DFT results

Q: What does HSE give for a Te atom occupying a Bi lattice site in CaCuBi (P63mc, hexagonal) (1 of 8 replaced) (remark: doubtful: it includes the strain energy of another functional's geometry)?
A: The substitution energy E_sub is -0.2 eV.